Relaxed structures from a DFT study of interstitial H near the interface of amorphous HfO2 on amorphous In2O3

They can include metastable forms and reference structures, such as a clean host or a free molecule. Learned potentials proposed many of the starting structures, and made any amorphous part.

A periodic cell (HHf40In52O158, charge -1), relaxed in HSE06:
251
Lattice="11 0 0 0 11 0 0 0 26.2338" pbc="T T T"
O 10.895 9.519 0.047
Hf 7.721 8.176 0.242
Hf 5.484 5.605 0.322
O 9.517 7.199 0.303
O 5.823 9.519 0.252
O 0.003 4.57 0.389
In 9.847 0.263 0.624
O 1.065 0.87 0.578
O 3.813 6.57 0.586
O 7.751 0.873 0.727
In 1.753 5.745 0.697
O 2.716 3.723 0.996
O 2.791 9.726 1.121
In 5.741 0.412 1.373
In 0.765 2.928 1.421
In 4.336 8.391 1.5
O 3.787 1.331 1.589
O 6.447 7.258 1.655
O 8.661 9.361 1.701
O 9.911 1.987 1.898
In 7.962 2.905 2.03
In 10.7 8.38 1.962
O 5.551 4.709 2.09
O 1.466 7.291 2.166
In 2.127 0.184 2.462
O 6.117 2.101 2.595
In 4.191 3.159 2.661
O 0.993 4.774 2.864
O 8.287 4.788 2.935
O 0.227 10.19 3.118
O 5.662 10.237 3.155
O 1.357 1.977 3.288
In 6.576 5.961 3.43
In 7.477 9.235 3.36
O 4.213 7.662 3.468
In 10.157 5.348 3.626
O 9.993 7.439 3.752
In 10.282 1.463 3.927
In 2.377 6.533 3.853
O 8.253 2.07 4.077
O 3.467 4.62 4.149
In 6.323 1.018 4.514
O 7.178 7.609 4.5
O 2.682 10.58 4.485
O 4.3 2.139 4.564
In 1.581 3.652 4.634
O 10.437 3.452 4.741
O 7.922 10.51 4.899
In 4.255 9.123 4.986
In 0.833 9.646 5.11
O 6.415 5.062 5.389
O 2.267 8.081 5.396
In 8.315 3.572 5.566
O 1.247 5.613 5.569
O 10.687 0.477 5.684
O 9.233 5.474 5.7
In 8.95 7.498 5.657
In 4.791 3.789 5.771
In 3.187 0.957 6.049
O 5.098 10.886 6
O 6.66 2.44 6.171
O 1.768 2.566 6.398
O 10.357 8.868 6.456
In 8.998 10.535 6.634
O 4.726 8.065 6.757
In 10.776 4.882 7.024
In 2.586 6.707 7.037
In 6.009 6.356 7.137
O 4.168 5.267 7.178
O 7.633 7.805 7.258
O 4.192 2.403 7.369
O 9.647 3.047 7.39
In 0.342 1.525 7.54
O 1.885 10.891 7.48
In 5.937 1.298 7.732
O 7.408 10.755 7.982
O 1.577 4.969 8.143
In 5.861 9.223 8.194
O 10.153 0.001 8.385
O 10.086 6.314 8.391
In 2.96 3.551 8.538
O 7.317 4.983 8.576
O 1.635 7.603 8.602
In 0.31 9.155 8.605
O 4.653 10.892 8.82
In 8.267 6.982 9.124
O 5.941 7.333 9.146
In 8.706 3.389 9.319
O 1.572 2.073 9.353
In 2.666 0.222 9.487
O 6.394 2.291 9.525
O 9.533 8.748 9.72
In 0.691 5.937 9.778
O 10.528 4.119 9.936
In 8.596 10.651 9.959
In 6.013 4.384 10.133
O 4.007 4.161 10.175
O 1.434 9.834 10.343
O 6.564 9.746 10.358
O 8.944 1.648 10.489
In 5.653 0.623 10.689
O 3.697 0.862 11.226
In 0.539 2.848 11.178
O 7.907 7.138 11.199
In 5.71 7.832 11.204
O 7.808 4.12 11.261
O 3.589 7.375 11.323
H 10.928 0.656 11.443
O 1.643 4.784 11.541
O 0.419 7.127 11.458
O 5.736 5.752 11.759
In 9.614 8.165 11.861
In 1.974 8.53 11.852
In 3.643 5.362 11.96
O 8.778 10.092 12.103
In 8.184 2.409 12.358
O 6.61 0.979 12.455
O 10.237 3.593 12.805
In 7.694 5.654 12.75
O 1.385 1.925 12.89
In 3.432 1.994 12.893
In 10.485 0.034 13.034
In 0.201 5.481 13.032
O 4.421 3.712 13.143
O 5.761 8.692 13.156
O 0.063 9.046 13.31
O 9.466 6.67 13.413
In 7.159 10.183 13.438
O 3.022 9.106 13.548
O 9.232 1.523 13.96
O 7.163 3.464 14.078
O 3.987 6.098 14.199
O 1.354 4.207 14.407
Hf 0.16 2.641 14.543
O 3.786 0.944 14.601
O 6.777 5.979 14.584
O 0.838 6.653 14.699
Hf 4.436 8.119 14.714
Hf 5.377 4.366 14.817
In 2.22 10.507 14.812
O 8.62 9.168 14.852
O 0.454 0.542 14.97
Hf 10.471 8.105 15.137
O 6.908 0.392 15.208
Hf 2.389 5.573 15.544
Hf 7.959 2.274 15.572
O 9.67 3.636 15.627
O 6.053 8.386 15.846
O 1.174 8.96 15.779
O 3.562 3.909 15.93
O 3.806 9.807 16.115
Hf 4.941 0.644 16.245
O 5.904 2.665 16.241
O 9.281 6.569 16.297
O 3.301 7.259 16.336
Hf 7.172 6.893 16.405
O 9.144 0.924 16.596
O 0.94 2.389 16.557
Hf 8.12 10.158 16.571
O 5.701 5.42 16.697
O 10.095 9.556 17.009
Hf 9.409 4.765 17.258
Hf 0.071 0.765 17.402
O 8.023 3.293 17.444
O 1.712 5.093 17.39
Hf 2.288 8.614 17.401
O 6.25 10.719 17.508
Hf 2.562 3.16 17.635
O 3.675 1.221 17.655
O 7.847 8.419 17.757
O 1.54 10.476 17.943
Hf 6.238 4.05 17.983
O 7.649 5.666 18.233
O 0.668 7.548 18.152
O 4.395 3.501 18.551
O 10.602 4.472 18.785
Hf 9.949 8.652 18.85
O 8.461 10.422 18.859
O 1.509 1.729 18.963
O 10.105 1.558 19.051
O 3.2 9.087 19.231
Hf 6.57 9.693 19.158
Hf 2.93 0.203 19.399
Hf 1.202 5.864 19.365
O 5.842 7.863 19.417
O 2.135 3.939 19.64
O 3.132 6.322 19.592
O 9.047 7.226 19.924
O 4.984 10.768 19.931
Hf 0.252 2.96 20.128
O 6.145 4.493 20.08
Hf 7.152 6.419 20.219
O 10.499 9.923 20.288
Hf 8.957 0.62 20.453
Hf 4.097 3.693 20.52
Hf 4.022 7.699 20.543
O 7.224 1.818 20.627
O 0.489 7.46 20.662
O 3.671 1.734 20.808
O 7.192 10.258 21.088
O 0.291 4.944 21.18
O 1.938 10.766 21.236
O 9.614 2.49 21.343
O 8.432 5.159 21.31
O 5.483 6.672 21.54
Hf 5.647 0.797 21.559
Hf 7.446 3.516 21.847
Hf 0.855 9.115 21.772
Hf 9.902 6.561 21.857
O 1.111 2.498 21.998
O 3.216 4.739 21.98
O 7.813 7.607 22.026
O 5.388 2.879 22.149
O 2.779 8.076 22.081
O 9.336 0.134 22.395
O 10.018 8.539 22.674
O 4.273 10.958 22.746
Hf 2.499 1.096 22.824
Hf 8.053 9.573 22.905
Hf 1.331 4.477 23.007
O 6.468 4.803 23.218
O 0.657 6.48 23.209
Hf 10.258 1.798 23.28
Hf 6.495 6.823 23.402
O 6.797 0.328 23.53
O 8.23 2.774 23.502
Hf 4.441 4.426 23.629
O 6.165 8.853 23.647
O 0.843 0.606 23.815
O 3.025 2.842 23.826
O 9.23 6.287 23.931
O 1.147 9.035 23.87
O 10.771 3.669 23.989
O 4.585 6.457 24.047
Hf 2.616 7.321 24.058
O 2.522 5.244 24.471
Hf 5.036 10.322 24.557
Hf 10.472 7.882 24.727
O 8.584 9.03 24.824
O 3.158 0.472 24.884
O 3.511 8.958 24.914
O 9.398 1.129 25.015
Hf 7.47 1.772 25.103
In 9.431 4.73 25.314
O 6.888 6.593 25.449
O 4.974 3.949 25.536
O 5.506 1.175 25.575
O 1.257 7.329 25.636
Hf 1.794 10.142 25.57
In 3.568 2.287 25.884
O 7.914 3.562 26.169

A periodic cell (HHf40In52O158, net moment 1 μB), relaxed in HSE06:
251
Lattice="11 0 0 0 11 0 0 0 26.2338" pbc="T T T"
O 10.886 9.476 0.023
Hf 7.72 8.129 0.205
O 5.883 9.442 0.186
O 9.534 7.125 0.251
O 0.038 4.549 0.428
Hf 5.555 5.515 0.35
In 9.871 0.227 0.618
O 1.077 0.807 0.576
In 1.835 5.698 0.564
O 3.897 6.497 0.593
O 7.772 0.822 0.73
O 2.747 3.658 0.983
O 2.818 9.642 1.117
In 5.762 0.304 1.366
In 0.803 2.879 1.41
In 4.397 8.33 1.531
O 3.817 1.253 1.593
O 6.495 7.15 1.648
O 8.642 9.257 1.699
O 9.928 1.951 1.91
In 10.706 8.28 1.897
In 7.964 2.821 2.052
O 5.637 4.539 2.089
O 1.466 7.182 2.086
In 2.136 0.103 2.447
O 6.176 1.908 2.663
In 4.261 3.006 2.695
O 1.064 4.704 2.93
O 8.328 4.701 2.957
O 5.483 9.904 2.983
O 0.205 10.117 3.05
O 1.38 1.9 3.259
In 7.385 9.117 3.304
In 6.58 5.837 3.435
O 4.21 7.409 3.447
In 10.198 5.253 3.613
O 10.076 7.356 3.739
In 2.35 6.381 3.779
In 10.314 1.414 3.926
O 8.281 2.02 4.154
O 3.551 4.407 4.157
O 7.185 7.496 4.468
O 2.623 10.517 4.5
O 4.448 1.927 4.634
In 1.64 3.522 4.639
In 6.394 0.968 4.665
O 10.486 3.382 4.765
In 4.141 8.962 4.851
O 7.823 10.4 4.864
In 0.758 9.528 5.013
O 2.191 7.986 5.291
O 6.5 4.904 5.394
In 8.379 3.536 5.608
O 1.399 5.492 5.599
In 8.975 7.433 5.573
O 10.657 0.395 5.679
O 9.359 5.43 5.743
In 4.845 3.649 5.798
O 5.018 10.529 6.035
In 3.245 0.804 6.126
O 1.812 2.392 6.346
O 6.788 2.322 6.355
O 10.316 8.833 6.447
In 8.952 10.494 6.616
O 4.594 7.828 6.662
In 10.933 4.84 7.015
In 2.685 6.643 6.994
In 6.044 6.277 7.117
O 4.258 5.136 7.18
O 7.672 7.625 7.163
O 4.239 2.281 7.364
In 0.367 1.518 7.535
O 9.771 3.107 7.454
O 1.869 10.851 7.646
In 5.585 9.341 7.843
O 7.311 10.585 7.92
In 6.113 1.503 8.137
O 1.674 4.899 8.191
O 10.093 0.081 8.383
O 1.592 7.61 8.475
O 10.078 6.116 8.576
In 0.396 9.297 8.57
In 3.228 3.562 8.684
O 7.229 5.081 8.656
O 4.698 10.935 8.981
In 8.205 7.14 9.122
O 5.99 7.704 9.114
In 8.715 3.595 9.278
O 1.637 2.192 9.418
O 7.793 1.73 9.525
In 2.69 0.328 9.621
O 9.544 8.797 9.599
O 5.271 2.613 9.793
In 0.997 6.025 9.805
In 8.466 10.719 9.845
O 10.425 4.465 10.009
O 3.909 4.939 10.034
In 5.92 4.551 10.265
O 1.365 9.945 10.39
In 5.531 0.848 10.923
H 9.873 1.98 10.948
O 6.61 10.026 10.876
In 0.46 2.956 11.153
O 7.95 7.347 11.198
In 5.648 8.054 11.166
O 7.798 4.254 11.27
O 3.556 7.553 11.336
O 3.561 0.831 11.497
O 0.507 7.193 11.454
O 1.648 4.778 11.571
In 9.736 8.331 11.741
O 5.76 5.974 11.82
In 1.981 8.717 11.929
O 9.067 10.374 11.928
In 3.644 5.556 12.043
O 6.806 1.237 12.47
In 8.282 2.689 12.484
In 7.69 5.935 12.747
O 1.097 1.795 12.847
O 10.197 3.803 12.904
In 3.151 2.179 13.015
In 0.217 5.603 13.005
O 4.407 3.764 13.084
In 7.181 10.294 13.149
O 5.819 8.734 13.196
O 0.197 9.105 13.28
O 9.502 6.893 13.4
O 3.106 9.16 13.609
In 10.253 10.912 13.568
O 9.278 1.666 14.021
O 7.171 3.506 14.185
O 3.991 6.161 14.193
O 1.495 4.171 14.309
Hf 0.159 2.744 14.581
O 6.75 6.039 14.594
O 8.792 9.505 14.58
O 3.677 1.076 14.661
Hf 4.526 8.202 14.745
Hf 5.39 4.388 14.807
O 0.804 6.588 14.769
In 2.246 10.529 14.863
O 0.489 0.612 15.146
Hf 10.455 8.078 15.13
O 6.89 0.416 15.153
Hf 7.943 2.26 15.647
Hf 2.432 5.595 15.558
O 9.67 3.663 15.687
O 1.185 8.945 15.74
O 6.25 8.498 15.803
O 3.594 3.935 15.922
O 3.886 9.829 16.099
Hf 4.949 0.687 16.229
O 5.905 2.667 16.285
O 9.209 6.566 16.263
O 3.349 7.291 16.346
Hf 7.148 6.872 16.462
Hf 8.05 10.113 16.478
O 9.143 0.852 16.585
O 0.931 2.521 16.583
O 5.698 5.404 16.703
O 9.972 9.309 16.847
Hf 9.39 4.78 17.305
Hf 0.108 0.871 17.402
O 1.765 5.128 17.398
Hf 2.248 8.599 17.4
O 8.037 3.273 17.505
O 6.269 10.77 17.498
O 3.669 1.227 17.654
Hf 2.584 3.193 17.659
O 7.799 8.408 17.78
O 1.49 10.488 17.89
Hf 6.239 4.037 18.009
O 0.657 7.544 18.145
O 7.64 5.657 18.25
O 4.404 3.501 18.568
O 10.625 4.496 18.788
Hf 9.889 8.648 18.801
O 8.502 10.407 18.8
O 1.506 1.746 18.942
O 10.093 1.601 19.043
Hf 6.584 9.7 19.132
O 3.164 9.105 19.197
Hf 2.929 0.206 19.387
Hf 1.218 5.874 19.385
O 5.84 7.872 19.39
O 3.144 6.342 19.583
O 2.145 3.946 19.65
O 9.053 7.221 19.903
O 4.976 10.731 19.931
Hf 0.251 2.972 20.147
O 6.142 4.488 20.094
Hf 7.146 6.423 20.239
O 10.498 9.908 20.244
Hf 8.969 0.607 20.43
Hf 4.105 3.686 20.542
Hf 4.033 7.732 20.514
O 7.227 1.802 20.61
O 0.507 7.429 20.672
O 3.681 1.722 20.784
O 7.222 10.244 21.049
O 0.293 4.921 21.196
O 1.928 10.777 21.211
O 9.612 2.48 21.348
O 8.444 5.136 21.276
O 5.476 6.688 21.515
Hf 5.651 0.78 21.551
Hf 0.847 9.116 21.736
Hf 7.459 3.497 21.838
Hf 9.909 6.533 21.848
O 1.116 2.492 21.998
O 3.212 4.726 21.999
O 7.817 7.571 22.013
O 2.782 8.096 22.043
O 5.388 2.854 22.149
O 9.348 0.116 22.372
O 10.021 8.517 22.644
O 4.271 10.949 22.735
Hf 2.491 1.074 22.828
Hf 8.063 9.555 22.883
Hf 1.332 4.448 23.031
O 6.462 4.795 23.178
O 0.678 6.46 23.208
Hf 10.252 1.784 23.285
Hf 6.473 6.811 23.388
O 6.802 0.308 23.507
O 8.219 2.752 23.504
Hf 4.451 4.397 23.634
O 6.166 8.839 23.596
O 0.835 0.601 23.808
O 3.026 2.818 23.83
O 1.152 9.035 23.826
O 9.262 6.25 23.909
O 10.774 3.647 24.017
O 4.564 6.434 23.989
Hf 2.625 7.314 23.998
O 2.514 5.226 24.516
Hf 5.045 10.291 24.536
Hf 10.489 7.859 24.688
O 8.589 8.983 24.792
O 3.157 0.427 24.886
O 3.528 8.924 24.875
O 9.395 1.098 25.013
Hf 7.477 1.751 25.108
In 9.451 4.742 25.362
O 6.889 6.54 25.42
O 5.01 3.896 25.519
O 5.521 1.121 25.587
O 1.301 7.368 25.604
Hf 1.812 10.065 25.574
In 3.59 2.233 25.882
O 7.927 3.537 26.191

A periodic cell (HHf80In104O316, charge +1), relaxed in HSE06:
501
Lattice="11 11 0 -11 11 0 0 0 26.2338" pbc="T T T"
O -0.123 9.497 0.031
O -0.128 20.497 0.017
Hf -3.279 8.113 0.249
Hf 7.72 8.12 0.234
O -1.476 7.169 0.304
O -5.219 9.449 0.311
O 5.789 9.457 0.297
Hf -5.434 16.508 0.335
O -1.479 18.165 0.298
O -0.009 4.542 0.407
Hf -5.404 5.494 0.363
O -0.015 15.55 0.426
O 3.868 6.457 0.523
In 1.805 16.665 0.546
O 3.891 17.437 0.517
In 1.79 5.675 0.577
In -1.169 11.232 0.642
In 9.822 11.228 0.64
O -9.962 11.854 0.572
O 1.047 11.851 0.581
O -3.269 11.855 0.749
O 7.729 11.857 0.745
O 2.711 3.669 0.996
O 2.706 14.672 1
O -8.278 9.71 1.098
O 2.745 9.707 1.11
In -6.806 8.3 1.349
In 0.755 2.897 1.419
In 4.229 8.305 1.377
In -5.277 11.341 1.409
In 5.721 11.348 1.402
In 0.758 13.899 1.43
O -4.449 7.091 1.628
O 6.518 7.12 1.614
O -7.221 12.28 1.609
O 3.78 12.29 1.613
O -2.355 9.339 1.699
O 8.653 9.342 1.679
O -1.101 1.958 1.92
In -0.269 8.32 1.909
O -1.095 12.965 1.917
In -0.252 19.312 1.885
In -3.066 13.836 2.03
In 7.939 13.849 2.049
O 1.524 18.207 2.05
O 1.514 7.226 2.072
O -5.437 15.621 2.112
O 5.575 15.609 2.142
In -8.896 11.163 2.451
In 2.107 11.164 2.458
O -4.898 13.03 2.629
O 6.115 13.018 2.639
In -6.803 14.078 2.698
In 4.2 14.08 2.709
O 0.999 4.746 2.902
O 0.998 15.746 2.928
O -2.719 4.693 3.045
O 0.224 10.151 3.078
O -2.769 15.661 3.141
O 0.234 21.133 3.065
O 1.352 1.953 3.294
O -6.787 7.591 3.337
In 7.492 9.241 3.344
O -5.345 10.229 3.282
O 5.644 10.213 3.252
O 1.351 12.956 3.307
In -4.43 5.922 3.45
O 4.24 7.556 3.364
In -3.503 9.231 3.375
In -4.521 16.965 3.435
In -0.839 5.334 3.627
In -0.846 16.333 3.614
O -0.944 18.424 3.72
In 2.362 6.451 3.784
O -0.941 7.436 3.751
In 2.372 17.443 3.767
In -0.715 1.464 3.949
In -0.715 12.454 3.952
O -2.756 12.972 4.076
O 8.253 13.016 4.114
O 3.486 4.526 4.165
O 3.48 15.531 4.176
O 7.2 7.593 4.445
O -3.798 7.581 4.471
O -8.316 10.571 4.517
O 2.682 10.569 4.509
In -4.661 11.976 4.575
In 6.343 11.974 4.573
In 1.577 3.615 4.654
O -6.641 13.035 4.656
O 4.357 13.045 4.651
In 1.567 14.614 4.674
O -0.562 3.433 4.799
In -6.77 9.072 4.83
In 4.235 9.07 4.843
O -0.592 14.435 4.793
In 0.801 9.585 5.039
O -3.116 10.445 4.993
O 7.911 10.455 4.951
In 0.803 20.582 5.025
O 2.252 8.044 5.278
In -2.779 14.665 5.345
O 2.242 19.034 5.257
O -4.601 5.042 5.426
O -4.627 16.056 5.394
In -2.704 3.595 5.519
O 1.282 5.59 5.57
In -2.034 7.516 5.649
O 1.287 16.58 5.608
In -2.037 18.528 5.605
O -0.276 0.46 5.687
O -1.772 5.489 5.677
O -0.284 11.459 5.697
O -1.775 16.503 5.694
In -6.225 14.751 5.815
In 4.79 14.751 5.817
O 5.11 10.728 6.142
In -7.8 11.892 6.131
In 3.221 11.893 6.117
O -5.902 10.745 6.193
O -4.29 13.443 6.211
O 6.686 13.42 6.214
O 1.824 2.535 6.407
O 1.839 13.543 6.427
O -0.627 19.882 6.445
O -0.631 8.888 6.462
O -6.359 7.957 6.609
O 4.658 7.953 6.618
In -1.993 10.543 6.684
In 9.02 10.541 6.66
In -0.236 4.937 7.003
In 2.613 6.73 6.979
In -0.246 15.941 7.008
In 2.62 17.735 6.958
O 4.173 5.239 7.225
In -4.99 6.363 7.156
In 6.021 6.355 7.157
O -3.402 7.861 7.192
O 7.621 7.853 7.172
O 4.155 16.234 7.234
In 0.34 1.593 7.53
O -1.348 3.114 7.453
In 0.36 12.56 7.538
O -6.792 13.382 7.458
O 4.222 13.368 7.464
O -1.235 14.089 7.513
O -9.105 10.912 7.626
O 1.914 10.921 7.599
In -5.015 12.364 7.821
In 6.013 12.367 7.842
In 5.762 9.334 7.861
In -5.277 9.356 7.876
O 7.429 10.767 8.049
O 1.561 4.997 8.14
O -3.59 10.78 8.089
O 1.51 15.952 8.213
O -0.927 6.429 8.31
O -0.858 11.076 8.404
O 10.148 11.1 8.386
O -0.879 17.393 8.383
O 1.668 7.674 8.543
O 1.705 18.696 8.527
In 2.984 3.628 8.575
O -3.739 5.15 8.616
In 0.374 9.261 8.594
In 2.975 14.608 8.551
O -3.692 16.123 8.579
In 0.42 20.304 8.579
O 4.742 10.934 8.952
O -6.296 10.986 9
In -2.726 7.15 9.086
O 5.968 7.634 9.088
O -5.077 7.675 9.095
In -2.689 18.162 9.064
In -2.384 14.329 9.231
O 1.512 2.178 9.361
In -2.293 3.49 9.354
O 1.509 13.158 9.4
In 2.701 11.314 9.563
In -8.333 11.369 9.613
O -4.374 13.393 9.55
O 6.639 13.362 9.577
In 0.687 6.053 9.7
O -1.431 8.848 9.708
In 0.78 17.127 9.728
O -1.386 19.853 9.681
O -0.566 4.368 10.033
In -2.367 10.775 10.023
In 8.661 10.78 9.984
O 4.095 4.221 10.17
O 4.045 15.162 10.195
O -0.716 15.399 10.151
In 6.032 15.449 10.18
In -4.921 15.52 10.17
O 1.416 9.941 10.392
O -9.593 9.96 10.429
O -1.674 1.792 10.629
O -1.671 12.798 10.599
O -4.357 10.013 10.839
O 6.731 9.952 10.766
In 5.67 11.744 10.794
In -5.425 11.838 10.826
H -1.316 15.637 10.878
In 0.358 2.881 11.094
In -5.346 7.974 11.146
In 5.694 7.995 11.143
In 0.44 13.845 11.137
O -3.08 7.291 11.171
O -3.033 18.276 11.152
O -3.188 4.23 11.315
O 3.59 7.426 11.26
O 3.703 12.027 11.264
O -7.386 12.171 11.329
O -3.114 15.271 11.296
O 3.545 18.406 11.262
O 0.464 7.145 11.431
O 1.689 4.729 11.533
O 1.628 15.773 11.48
O 0.472 18.168 11.463
O -5.277 5.88 11.711
O 5.764 5.903 11.723
In -1.313 8.254 11.82
In 1.997 8.588 11.846
In -1.298 19.267 11.812
In 2.003 19.609 11.89
In 3.677 5.418 11.952
In 3.642 16.401 11.96
O -2.009 10.261 12.096
O 9.044 10.272 12.061
O -4.267 12.218 12.449
In -2.697 13.576 12.418
In 8.274 13.561 12.433
O 6.743 12.139 12.475
O 0.969 1.59 12.718
In -3.345 5.855 12.724
In -3.325 16.885 12.744
O 1.164 12.744 12.795
O -0.748 14.684 12.812
O -0.759 3.672 12.879
In 0.228 5.496 12.917
In 3.223 13.092 12.952
In -7.953 13.255 13.048
In 0.265 16.529 13.018
In -3.911 10.269 13.146
O -6.54 14.715 13.109
O 4.408 14.71 13.12
O -5.197 8.657 13.156
O 5.833 8.685 13.16
In 7.214 10.238 13.246
O 0.182 8.994 13.306
In 10.506 11.014 13.305
O 0.203 20.073 13.295
O -1.504 6.757 13.388
O -1.483 17.777 13.388
O 3.106 9.077 13.527
O -7.881 9.11 13.553
In -0.83 10.749 13.737
O -1.696 12.599 14.003
O 9.271 12.561 14.009
O 1.63 3.901 14.219
O 3.989 6.091 14.151
O 7.169 14.443 14.162
O -3.78 14.454 14.161
O 3.98 17.103 14.171
O 1.474 15.135 14.298
Hf 0.185 13.655 14.55
Hf 0.126 2.662 14.604
O -4.271 5.982 14.572
O -7.328 12.032 14.595
O 3.696 11.961 14.594
O -4.258 16.992 14.572
O 0.779 6.379 14.739
Hf -6.487 8.12 14.723
Hf 4.51 8.094 14.699
O -2.212 9.319 14.662
O 8.729 9.294 14.685
In 2.235 10.421 14.793
In -8.733 10.47 14.836
Hf -5.574 15.309 14.797
Hf 5.387 15.323 14.809
O 0.818 17.573 14.753
O 0.517 0.574 15.117
O -4.085 11.333 15.116
O 0.521 11.539 15.134
Hf -0.542 19.081 15.14
Hf -0.536 7.935 15.152
O 6.899 11.352 15.156
Hf 2.458 5.488 15.514
Hf 2.429 16.556 15.54
Hf -3.031 13.21 15.614
Hf 7.933 13.204 15.611
O -1.296 14.61 15.643
O -1.328 3.622 15.657
O 1.187 8.826 15.711
O 1.205 19.917 15.746
O -4.782 8.421 15.786
O 6.151 8.399 15.821
O 3.622 3.858 15.93
O 3.578 14.883 15.923
O 3.831 9.749 16.08
O -7.104 9.782 16.062
Hf -6.055 11.638 16.194
Hf 4.928 11.612 16.211
O -1.792 6.496 16.263
O 3.329 7.191 16.305
O -5.071 13.602 16.254
O 5.89 13.6 16.266
O -1.764 17.534 16.259
O 3.35 18.242 16.338
Hf -3.859 6.818 16.446
Hf -3.842 17.837 16.441
Hf -2.934 10.04 16.496
Hf 8.09 10.081 16.493
O 0.899 2.462 16.608
O -1.834 11.785 16.557
O 9.148 11.834 16.591
O 0.941 13.45 16.562
O -5.303 5.349 16.703
O -5.277 16.349 16.692
O -0.996 9.259 16.888
O -0.958 20.368 16.91
Hf -1.617 4.715 17.299
Hf -1.588 15.738 17.263
Hf 0.097 0.786 17.403
O 1.768 5.059 17.366
Hf 2.282 8.542 17.368
Hf 0.116 11.809 17.405
O 1.75 16.082 17.385
Hf 2.26 19.554 17.402
O -2.975 3.22 17.476
O -4.733 10.724 17.474
O 6.252 10.704 17.479
O -2.945 14.234 17.462
O -7.33 12.173 17.622
O 3.656 12.166 17.63
Hf 2.578 14.151 17.642
Hf 2.586 3.13 17.65
O -3.214 8.353 17.766
O 7.825 8.376 17.752
O -9.481 10.439 17.906
O 1.487 10.418 17.891
Hf -4.743 14.988 17.997
Hf 6.235 14.981 18.006
O 0.675 7.482 18.118
O 0.662 18.505 18.133
O -3.36 5.603 18.25
O -3.343 16.614 18.24
O -6.582 14.44 18.56
O 4.399 14.436 18.565
O -0.378 4.45 18.779
Hf -1.066 8.603 18.829
O -2.504 10.357 18.811
O 8.484 10.374 18.827
O -0.383 15.452 18.773
Hf -1.087 19.62 18.824
O 1.5 12.696 18.937
O -0.902 1.551 19.048
O 1.514 1.693 18.952
O -0.914 12.557 19.037
Hf -4.424 9.672 19.127
Hf 6.576 9.67 19.128
O -7.813 9.066 19.198
O 3.181 9.061 19.181
Hf 1.217 5.83 19.354
O -5.168 7.848 19.4
O 5.842 7.84 19.384
Hf -8.067 11.168 19.383
Hf 2.923 11.16 19.377
Hf 1.206 16.833 19.368
O 2.147 3.904 19.634
O 3.141 6.301 19.57
O 2.135 14.904 19.64
O 3.131 17.302 19.574
O -1.964 7.195 19.913
O -6.018 10.731 19.916
O 4.971 10.716 19.922
O -1.963 18.202 19.914
Hf 0.252 2.93 20.135
Hf 0.241 13.934 20.134
O -4.852 15.457 20.083
O 6.132 15.454 20.088
Hf -3.862 6.393 20.226
Hf -3.856 17.39 20.221
O -0.499 9.897 20.26
O -0.503 20.895 20.259
Hf -2.038 11.572 20.433
Hf 8.957 11.585 20.441
Hf -6.981 7.686 20.516
Hf 4.023 7.692 20.509
Hf -6.892 14.659 20.528
Hf 4.094 14.655 20.535
O 0.478 7.424 20.627
O -3.775 12.782 20.618
O 7.219 12.787 20.625
O 0.483 18.419 20.643
O -7.324 12.696 20.799
O 3.669 12.69 20.793
O -3.794 10.225 21.06
O 7.196 10.229 21.066
O 0.29 4.901 21.175
O -9.068 10.745 21.218
O 1.93 10.741 21.216
O 0.281 15.898 21.179
O -2.573 5.121 21.296
O -1.393 13.449 21.349
O -2.566 16.122 21.294
O -1.389 2.453 21.351
O -5.532 6.647 21.503
O 5.47 6.655 21.502
Hf -5.354 11.763 21.546
Hf 5.639 11.76 21.546
Hf 0.845 9.084 21.739
Hf 0.842 20.091 21.736
Hf -1.096 6.517 21.844
Hf -3.552 14.482 21.844
Hf -1.098 17.521 21.845
Hf 7.437 14.485 21.851
O 1.11 2.462 21.993
O 3.209 4.703 21.98
O -3.203 7.563 22.027
O 2.774 8.071 22.043
O 1.104 13.46 21.992
O 3.201 15.702 21.988
O -3.2 18.566 22.024
O 2.771 19.076 22.046
O -5.613 13.839 22.147
O 5.375 13.839 22.154
O -1.666 11.095 22.385
O 9.334 11.098 22.388
O -0.99 8.497 22.649
O -0.991 19.501 22.65
O -6.729 10.926 22.743
O 4.266 10.928 22.745
Hf -8.504 12.067 22.813
Hf 2.49 12.065 22.816
Hf -2.95 9.536 22.898
Hf 8.046 9.54 22.895
Hf 1.332 4.437 23.005
Hf 1.327 15.434 23.009
O -4.555 4.784 23.201
O 0.689 6.456 23.166
O -4.549 15.785 23.191
O 0.683 17.451 23.173
Hf -0.756 1.763 23.289
Hf -0.757 12.758 23.288
Hf -4.562 6.811 23.381
Hf 6.446 6.808 23.378
O -4.207 11.308 23.53
O 6.789 11.309 23.531
O -2.778 13.762 23.523
O 8.222 13.765 23.523
O -4.852 8.84 23.637
O 6.149 8.837 23.638
Hf -6.565 15.392 23.626
Hf 4.43 15.394 23.637
O 1.137 9.019 23.838
O -10.16 11.583 23.828
O 0.836 11.58 23.827
O -7.984 13.812 23.821
O 3.007 13.813 23.826
O 1.136 20.022 23.833
O -1.717 6.238 23.929
O -1.724 17.239 23.927
O 4.525 17.44 23.949
O -0.221 3.626 23.997
O 4.539 6.434 23.968
Hf 2.599 7.3 24.011
O -0.222 14.621 24.006
Hf 2.596 18.306 24.007
O 2.501 5.212 24.496
O 2.494 16.212 24.507
Hf -5.981 10.298 24.552
Hf 5.02 10.297 24.553
Hf -0.536 7.853 24.703
Hf -0.536 18.854 24.698
O -2.428 8.978 24.809
O 8.572 8.981 24.805
O -7.507 8.923 24.927
O 3.495 8.922 24.923
O -7.844 11.448 24.874
O 3.152 11.445 24.879
O -1.628 12.094 25.026
O 9.373 12.104 25.027
Hf -3.55 12.74 25.106
Hf 7.447 12.746 25.109
In -1.573 4.68 25.309
In -1.568 15.685 25.312
O -4.127 6.565 25.402
O -4.119 17.559 25.401
Hf -9.248 10.141 25.528
Hf 1.762 10.127 25.54
O -6.006 14.885 25.518
O 4.989 14.89 25.528
O 1.252 7.314 25.603
O -5.499 12.11 25.603
O 5.495 12.117 25.6
O 1.251 18.318 25.6
In -7.431 13.249 25.887
In 3.564 13.249 25.89
O -3.132 3.57 26.198
O -3.118 14.563 26.199
